First-principles data

monoclinic NaScS₂O₈ (C2/m)
functional: r²SCAN
energy above hull: 1 meV/atom
cohesive energy: 4.98 eV/atom
density: 2.75 g/cm³

monoclinic cesium sodium manganese oxide Cs₂NaMnO₄ (P2₁/m)
functional: r²SCAN+U
field gradient Vzz (Na): 0.57 ×10²¹ V/m²
field gradient's asymmetry (Na): 0.13
quadrupole coupling size (Na): 1.44 MHz
highest NQR line (Na): 0.723 MHz
field gradient Vzz (Mn): -0.63 ×10²¹ V/m²
field gradient's asymmetry (Mn): 0.68

LaCo2In5 (Immm)
functional: r²SCAN
field gradient Vzz (La): 10.5 ×10²¹ V/m²
field gradient's asymmetry (La): 0.03
quadrupole coupling size (La): 52.4 MHz
highest NQR line (La): 11.2 MHz
field gradient Vzz (Co): -0.53 ×10²¹ V/m²
field gradient's asymmetry (Co): 0.57

trigonal Zr₃Mn₈Al intermetallic (P3m1)
functional: r²SCAN
energy of formation: -0.16 eV/atom